Calculated properties

[r²SCAN] Mo3Te3S [R-3]: mass density = 6.61 g/cm³, E_hull (compound itself excluded from the hull) = 31 meV per atom, atomisation energy per atom = 4.21 eV/atom, electronic DOS g(EF) = 0.56 per eV per atom